Simulation summary

compound, symmetry, theory, bulk modulus [GPa]
Fe2CoSn3, Cmmm, r2SCAN, 94
CaCu2Ga3, P6/mmm, r2SCAN, 87
LuVO3, Pnma, r2SCAN, 205
Ni7Zn6Ge2, Fd-3m, r2SCAN, 159